DFT results

amorphous SiO2 with 4.1 OH per nm², C atom (in C4H11O2Si; bonded to 2 H and 2 C) of the adsorbed product of the step O-Si(nPr)(OMe)2* + H2O → O-Si(nPr)(OH)(OMe)* + MeOH (earlier: Si(nPr)(OMe)3 binds at O-H and loses OMe as MeOH), coverage 0.69 per nm² / r²SCAN+rVV10 (remark: one small patch, and a learned potential made the glass; the surface is metastable, as it has a lower form; the product may have lower forms) / shortest bond length C-H: 1.09 Å / longest bond length C-H: 1.10 Å / shortest bond length C-C: 1.52 Å / longest bond length C-C: 1.54 Å / height above the adsorbate-free surface's top heavy atom: -0.6 Å